Calculated properties

Formula, Case, Method, Remark, net Sc deposition per ALD cycle at 100 °C [atoms/nm²], net Sc deposition per ALD cycle at 200 °C [atoms/nm²], net Sc deposition per ALD cycle at 300 °C [atoms/nm²], net Sc deposition per ALD cycle at 400 °C [atoms/nm²]
"thermal ALD of ScSi on Sc/Si-terminated ScSi(010) (axes c < a < b) from Sc(Me-amd)3, then Si2H6", "doses: 10 Pa for 2 s then 100 Pa for 10 s, with 5 s purges, Me-amd: N,N'-dimethylacetamidinate", a mean-field microkinetic model on r2SCAN+rVV10//rev-vdW-DF2 (worse than guessing on published processes), "this model missed its lab check; the model has no silicide that is richer in Si; the model has no sink for the precursor's carbon, so any that stays limits growth; no growth of ScSi, with solid SiC favoured; that may be false, as this functional puts deposition too far uphill", 0.00, 0.00, 0.00, 0.0051